Computed values

At the harmonic transition-state theory on optB88-vdW//rev-vdW-DF2 level, the surface reaction cyclo[C(CH2)CHCHCHCH](ads) → cyclo[C(CH)CHCHCHCH](ads) + H(ads) on Ru(0001) (remark: the same calculation in rev-vdW-DF2 missed its lab check on barriers) shows a log10 of the rate constant of the forward reaction in s⁻¹ at 200 °C of 5.5, a log10 of the rate constant of the forward reaction in s⁻¹ at 300 °C of 6.8, a log10 of the rate constant of the forward reaction in s⁻¹ at 400 °C of 7.7, a 300 °C reverse rate constant per site at unit coverages, log10(k/s⁻¹) of 8.2 and a log10 of the reactive sticking coefficient at 300 °C of 0.0.